DFT results

With MVS, we obtain for Ba2NiLi [R3m] a calculated band gap of 0.00 eV.
With SevenNet-l3i5 (machine-learned potential), we obtain for Cd4HgZnTe6 [P3m1] (remark: without LO-TO splitting) a highest zone-center phonon frequency of 158 cm-1.
With B1WC, we obtain for InCl2Br [Cm] a calculated band gap of 4.27 eV.
With r2SCAN+rVV10, we obtain for Si2Te [Cmcm] (at 2 GPa) a volume of 24.7 Å³/atom.
Calculations on ScPOTeSe2 [P1] with PBEsol yield a transverse speed of sound in a polycrystal of 1.499 km/s and an elastic Debye temperature of 170.8 K.
Calculations on TiCr2CN2 [P3m1] with AM05 yield a net magnetic moment of 0.00 μB/atom.
Calculations on InB4PAs4 [I-4] with PBEsol yield a hole mass (harmonic mean over directions) of 0.281 m_e, a shear modulus (Hill average) of 91.37 GPa, a Young's modulus (Hill average) of 217.8 GPa, an elastic constant C11 of 221.8 GPa, an elastic constant C12 of 58.29 GPa and an elastic constant C13 of 69.43 GPa.
Calculations on Mg2Cd3S5 [R3m] (+0.75% biaxial strain in the (0001) plane) with MS1 yield an energy relative to the unstrained cell of 0.762 meV/atom and a mean in-plane stress, positive in tension of 0.784 GPa.